When a surface O atom (bonded to H and 2 Hf; 0.1 Å above the adsorbate-free surface's top heavy atom) beside reacted EtCOOH (split into C3H5O2 (on Hf) and H (on O)) on clean m-HfO2(-111) (surface concentration Γ = 0.76 nm⁻²) is calculated with HSE06 ΔSCF on r²SCAN+rVV10 geometries (remark: its lab check passed, but had no case like this; other products may be lower), the O 1s core ionization energy (relative to the vacuum level of the surface with no adsorbate, calibrated using one experimental peak) is 537.24 eV and the O 1s chemical shift referenced to the substrate's own O 1s line is 1.76 eV.

We ran DD-PBE0 on amorphous indium tin zinc oxide (In:Sn:Zn = 1:1:1 in atomic ratio) with interstitial hydrogen (remark: a learned potential made the glass; not checked against measurements; leaves out levels buried in the valence band; some of its traps are shallow in r2SCAN, and may ionise in a larger cell) and found that its standard deviation of the filled Kohn-Sham defect-level position over sites, q = -1, as OH beside two trapped electrons is 0.47 eV.

We ran ωB97X-D3(BJ) on VOCl3 + SiH2Cl2 → VO(SiHCl2)Cl2 + HCl (silylation, gas phase) and found that its newly formed H–Cl bond distance in product 2 is 1.28 Å and its MBO(H–Cl) for the new bond in the second product is 0.99.

When the band of the symmetric C-H stretch of CH3 bonded to N (2 modes per cell) at the reacting site after the step O-SiMe3* + Sn(NMe2)4 → O-Sn(NMe2)3* + SiMe3(NMe2) (earlier: SiMe3(NMe2) binds at O-H and loses NMe2 as HNMe2) on hydroxylated α-cristobalite SiO2(101) (single silanols, 4.9 OH/nm²) (supercell cross-section 1.6 nm²) is calculated with r²SCAN+rVV10 (remark: such values missed their lab check in r2SCAN+rVV10; the product may have lower forms), the intensity-weighted average harmonic wavenumber is 2972 cm⁻¹, the Morse-corrected vibrational frequency is 2814 cm⁻¹ and the harmonic frequency ω of the deuterated analog (D for H) is 2152 cm⁻¹.

We ran r²SCAN ΔSCF on r²SCAN+rVV10 geometries on a Si atom (in Cl4Si2; bonded to 2 Cl and Si, and to N of the surface; one of 2 alike) of reacted Si2Cl6 (split into Cl4Si2 (on Al and N) and 2 × Cl (on Al)) on bare (10-10) face of AlN (surface concentration Γ = 1.08 nm⁻²) (remark: not checked against measurements; other products may be lower) and found that its Si 2p3/2 binding energy shift relative to Si bonded to 3 Cl and Si in gas-phase Si2Cl6 is -1.65 eV, its initial-state Si 2p3/2 CLS vs. Si with 3 Cl and one Si as nearest neighbors in Si2Cl6 vapor is -0.38 eV and its core-hole screening contribution to the Si 2p3/2 binding energy shift with respect to Si bound to 3 Cl and another Si in gaseous Si2Cl6 is -1.27 eV.

When P on Si's site with added H near the interface of nitrided SiO2 on the polar faces of 4H-SiC (5.8 Å inside 4H-SiC at interface 1 with nitrided SiO2 (Si face, (0001))) is calculated with TASK (remark: one site in one model; shallow levels aren't counted; the passivant doesn't stay bonded at the defect), the equilibrium defect charge at EF − EV = 0, referenced to the 4H-SiC valence band is 2 e and the stable charge state for EF at the 4H-SiC conduction band minimum is 0.00 e.

When a vanadium dopant on an Al site in magnesium aluminium oxide spinel in Fd-3m is calculated with G0W0 from r²SCAN + r²SCAN relaxation energies (remark: less sure for a partly filled d or f shell; the host's gap may be too narrow; not converged with the cell's size; not checked against measurements), the (+2/+1) thermodynamic transition level above the valence band edge is 2.01 eV.

When one Sc atom on free-standing monolayer 1H-MoTe2 with O in place of one Te of the upper face (where it lands from above, in a periodic sheet of 63 atoms) is calculated with HSE06+rVV10 on r²SCAN+rVV10 geometries, the highest occupied molecular orbital (HOMO) energy with respect to the vacuum on the atom's side of the sheet is -4.45 eV and the ε_LUMO relative to E_vac on the atom's side is -3.49 eV.

When a Co dopant on an Al site in zinc-blende aluminium antimonide (q = -1, S = 3/2, without phonon–carrier scattering, n_def = 1×10²⁰ cm⁻³) is calculated with r²SCAN + T-matrix and Boltzmann transport (remark: this method missed its lab check on dopants that give free carriers; the defect's scattering is probably a little low; leaves out scattering by the defect's spin or reorientation), the defect contribution to the mean phonon scattering rate at 0.5 THz is 0.023 ns⁻¹, the defect contribution to the mean phonon scattering rate at 1 THz is 0.47 ns⁻¹, the defect contribution to the mean phonon scattering rate at 1.5 THz is 4.7 ns⁻¹, the defect contribution to the mean phonon scattering rate at 2 THz is 11 ns⁻¹ and the defect contribution to the mean phonon scattering rate at 3 THz is 16 ns⁻¹.

When B on C's site next to S on C's site in 4H-SiC in P63mc (4H polytype, charge -1, on the C site with 4 Si at 1.88 to 1.90 Å and the C site with 4 Si at 1.89 Å) is calculated with DFT-r2SCAN, the Bader atomic charge at a single C site (distance to defect centre: 6.2 Å) is -2.77 e and the Bader atomic charge at a single C site (distance to defect centre: 6.6 Å) is -2.77 e.

When the band of the symmetric C-H stretch of CH3 bonded to C (6 modes per cell) at the reacting site after the step N-H* + Mo(NtBu)2(NMe2)2 → N-Mo(NtBu)2(NMe2)* + HNMe2 on β-Si3N4(0001) surface terminated with 6.0 NH2 and 6.0 NH per nm² (supercell cross-section 1.5 nm²) is calculated with r²SCAN+rVV10 (remark: such values missed their lab check in r2SCAN+rVV10; the product may have lower forms), the minimum harmonic wavenumber among the band's modes is 3005 cm⁻¹ and the position of the band's highest-lying mode in the harmonic approximation is 3015 cm⁻¹.

When a defect pair of an Y monovacancy and an Al dopant on an Y site in cubic yttrium sesquioxide in Ia-3 (ground-state structure at each charge state q) is calculated with DD-r²SCAN (remark: not checked against measurements), the lowest eigenvalue of the elastic dipole tensor in charge state -3, with the Fermi level at the VBM (positive for lattice expansion) is -7.3 eV, the second-largest principal value of the elastic dipole tensor Pij at q = -3 with the Fermi level at the valence band edge (positive sign for expansion) is 4.0 eV and the largest principal value of the elastic dipole tensor in charge state -3 with the Fermi level at the VBM (positive for lattice expansion) is 16.7 eV.

We ran DFT-HSE06 on a Re dopant on a Ga site in zinc-blende gallium monophosphide (ground-state structure at each charge state q) (remark: not checked against measurements) and found that its change in charged-state formation energy at EF = VBM, q = -1, hydrostatic ΔV/V = -1.5% is -17 meV, its change in charged-state formation energy at EF = VBM, q = -1, hydrostatic ΔV/V = +1.5% is 16 meV, its change in defect formation energy at -2% biaxial strain in the (001) plane, most favorable orientation, charge state -1, Fermi level at the VBM is -154 meV, its change in defect formation energy at +2% biaxial strain in the (001) plane, most favorable orientation, charge state -1, Fermi level at the VBM is -169 meV, its change in defect formation energy at -1% strain under uniaxial stress along [110] for charge state -1, most favorable orientation, Fermi level at the VBM is -81 meV and its change in defect formation energy at +1% strain under uniaxial stress along [110] for charge state -1, most favorable orientation, Fermi level at the VBM is -60 meV.

When a free-standing (010) nanofilm (thickness 1.16 nm) of Cu3Al in Pmmn ([001] transport at 300 K, Al/Cu-terminated on both sides, 9 atomic layers, axes chosen so that a is shorter than b) is calculated with DFT-r2SCAN (remark: not checked against measurements), the ballistic conductance per unit width is 12.6 G₀/nm, the ballistic conductance per unit cross-sectional area is 0.844 ×10¹⁵ S/m², the bulk-normalized ballistic conductance per area is 0.894 and the electrical conductivity normalized to the bulk value for the same constant relaxation time is 0.889.

We ran DFT-HSE06 on Ge on Si's site near the interface of amorphous SiO2 on amorphous InGaZnO4 (2.4 Å into the amorphous SiO2 from interface 2, at a site bonded to 4 O) (remark: one site in one model) and found that its M_tot (spin) for charge state 0 is 0.00 Bohr magnetons, its shortest interatomic distance from the Ge atom to a bonded neighbour, O, charge state 0 is 1.710 Å and its atomic charge of Ge in the intrinsic atomic orbital basis, charge state 0 is 1.70 e.

When the gas-phase ligand exchange Ga(CH3)3 + GeH4 → GaH(CH3)2 + GeH3CH3 is calculated with r²SCAN-D4//ωB97X-D3(BJ) (remark: not checked against measurements), the activation enthalpy at 298 K relative to the separated reactants on the singlet surface is 118.7 kJ/mol.

We ran DFT-r2SCAN on interstitial N near the interface of amorphous Al2O3 on amorphous InGaZnO4 (1.1 Å into the amorphous InGaZnO4 from interface 1, bonded to 1 Ga + 2 O at charge +3, bonded to 1 Al + 1 Ga + 1 O + 1 Zn at charge -1) (remark: one site in one model; a lower electronic state wasn't relaxed; the same calculation in HSE06 missed its lab check) and found that its spacing of the (q/q−1) and (q+1/q) charge transition levels, U_eff = ε(q/q−1) − ε(q+1/q), at q = +1 is 0.42 eV and its spacing of the (q/q−1) and (q+1/q) charge transition levels, U_eff = ε(q/q−1) − ε(q+1/q), at q = 0 is 0.52 eV.

We ran LAK on r²SCAN geometries on an O atom (bonded to 2 In and 2 Zn; to 2 In and 1 Zn without the defect; 3.38 Å from the defect) at an O vacancy (charge +2; the missing O was bonded to 2 In and 2 Zn; nearest metals In at 2.4 Å, In at 2.4 Å, Zn at 2.5 Å, Zn at 2.5 Å and Zn at 2.8 Å) in amorphous In-Zn oxide (In:Zn = 1:2) (remark: such values missed their lab check; a learned potential made the glass; includes a lasting rearrangement of the glass) and found that its electric quadrupole coupling constant C_Q of the O-17 nucleus is 1.88 MHz.

We ran DFT (LDA) on a bilayer of GaSe-type GaInS2 (S-In-Ga-S from the bottom) on SnSe2 in AbC CaaC stacking (stacking listed bottom to top, anions in uppercase, layers strained to a common in-plane lattice constant) (remark: not checked against measurements) and found that its energy relative to AbC AbbA stacking is 71.59 meV per unit cell, its distance from the top atomic plane of the lower layer to the bottom atomic plane of the upper layer is 3.644 Å and its potential step (top vacuum minus bottom vacuum) is 323.4 mV.

We ran DFT-HSE06 on Ga_Si near the SiO2/Al0.25Ga0.75N polar-face interfaces (depth 2.0 Å in a-SiO2 from interface 2 with the N face (000-1) of Al0.25Ga0.75N, site with 1 N and 3 O neighbours) (remark: one site in one model; one charge is only metastable; not converged with the cell's size; a broken-symmetry spin state; this method missed its lab check; includes rebonding) and found that its ΔQ = (Σ mi ΔR_i²)^½ between charge states +1 and 0 is 19.9 amu^½ Å.

We ran HSE06 on r²SCAN geometries on an O atom (bonded to 2 In and 1 Ga at 1.82 to 2.35 Å) in amorphous indium-gallium oxide (1:5 In:Ga) (defect-free quenched configuration #8) (remark: such values missed their lab check; a learned potential made the glass) and found that its electric quadrupole coupling constant C_Q of the O-17 nucleus is 4.46 MHz.

When a defect pair of a Sb dopant on a Sn site and an In dopant on a Sn site in rutile tin(IV) oxide (charge +1, spin 1/2, about Cs symmetry, nucleus: In with 6 O at 2.10 to 2.28 Å, part of the defect, 2.28 Å from the atom with the most spin) is calculated with DFT-HSE06 (remark: the isotropic part lacks core polarization), the Fermi contact hyperfine parameter a of ¹¹⁵In is -45.9 MHz and the b(¹¹⁵In) (A∥ = a + 2b) is -1.80 MHz.

When the reaction 3 Hf(N(CH3)2)4(g) + 5 (CH3)2NNH2(g) → Hf3N4(s) + 17 CH3NCH2(g) + 12 H2(g) + NH3(g) is calculated with rev-vdW-DF2 (remark: this method missed its lab check, putting depositions too far uphill), the electronic energy change of the reaction, ΔE is 10.03 eV, the thermodynamic driving force as ΔG of reaction at 200 °C, each gas at 1 bar is -8.09 eV, the thermodynamic driving force as ΔG of reaction at 300 °C, each gas at 1 bar is -11.09 eV and the thermodynamic driving force as ΔG of reaction at 400 °C, each gas at 1 bar is -14.12 eV.

When the band of the antisymmetric Mo-O stretch of O bonded to Ga and Mo (one mode per cell) at the reacting site after the step MoO2Cl2 → MoO2Cl* + Cl* on GaAs(110) (bare) (supercell cross-section 1.4 nm²) is calculated with DFT-PBEsol (remark: the product may have lower forms), the vibrational frequency in the harmonic approximation is 832 cm⁻¹.

When one Ne atom on free-standing graphene with a four-atom hole (one C and its three neighbours) is calculated with transition-state theory on RPBE-D3(0) on r²SCAN+rVV10 geometries (remark: not checked against measurements; rough, by a factor of ten or more; no tunnelling), the log10 of the permeation rate per pore in s⁻¹ from the gas at 1 bar and 25 °C is -27.8 and the log10 of the permeation rate per pore in s⁻¹ from the gas at 1 bar and 400 °C is -8.9.

When gaseous Co(OSi(OH)3)Cp is calculated with ωB97M-V//ωB97X-D3(BJ), the spin-state splitting ΔEDQ = E(doublet) − E(quartet) is 37.3 kJ/mol.

We ran DFT-r2SCAN on Mg-doped wurtzite ZnS with Mg on 41.7% of cation sites (zero stress, single Zn28Mg20S48 SQS, monodomain state) (remark: not checked against measurements) and found that its piezoelectric coefficient d33 is 5.0 pm/V, its piezoelectric coefficient d31 is -2.6 pm/V, its piezoelectric coefficient d15 is -6.5 pm/V and its substrate-clamped piezoelectric response d33,f along c is 3.04 pm/V.

When Ir at the Σ3 (112)[1-10] symmetric tilt grain boundary of bcc Mo (area per solute atom of 0.73 nm²) is calculated with RPBE (remark: the same calculation in r2SCAN missed its lab check), the min E_seg vs. substitutional solute in bulk Mo (E_seg < 0: segregation favored) is -0.54 eV.

We ran DD-PBE0 on HSE06 geometries on a defect pair of a Zr dopant on an Al site and a Ga dopant on an Al site in alpha-aluminum(III) oxide (charge 0, spin 1/2, about C1 symmetry, nucleus: Al with 6 O at 1.84 to 2.01 Å, 3.5 Å from the atom with the most spin) (remark: this charge is never the stable one) and found that its ²⁷Al quadrupolar coupling constant is -6.10 MHz and its net unpaired spin inside the atomic Voronoi polyhedron is 0.005 electrons.

When a Zn atom (neighbours O at 1.96, 2.00 and 2.04 Å; H at 1.59 Å; nearest metal Zn at 2.72 Å; 1.59 Å from the defect) at an O vacancy with one H 3.5 Å away (charge -1; as H on metal; the missing O was bonded to 1 In and 3 Zn; the metals nearest to the vacant site are In at 1.6 Å, Zn at 1.9 Å, Zn at 2.6 Å, Zn at 2.6 Å and Zn at 3.0 Å) in amorphous indium-zinc oxide (1:5 In:Zn) is calculated with DFT-r2SCAN (remark: such values missed their lab check; a learned potential made the glass; metals trap two of the electrons, and in HSE06 such forms are almost never as stable as charge +1; includes a lasting rearrangement of the glass), the ⁶⁷Zn C_Q is 23.9 MHz and the asymmetry parameter η of the electric field gradient tensor is 0.75.

When non-polar orthorhombic (Pbcn) HfO2 with Se on 1.56% of the anion sites (relaxed lattice, Hf32O63Se simulation cell) is calculated with DFT-PBEsol (remark: not checked against measurements), the energy relative to the polar orthorhombic Pca2_1 phase is 39.7 meV per formula unit.

When oxygen-vacancy–nitrogen complex near the interface of an amorphous Al2O3 film on amorphous InGaZn4O7 (1.9 Å deep in a-Al2O3, measured from interface 1) is calculated with DFT-r2SCAN (remark: one site in one model; a metastable level in HSE06; the glass itself may hold the carrier; the defect moves or rebonds away from this site; includes a wider rearrangement of the stack; its depth differs with its charge; the same calculation in HSE06 missed its lab check), the thermodynamic transition level ε(+2/+1) relative to the valence band maximum of amorphous InGaZn4O7 is 0.67 eV.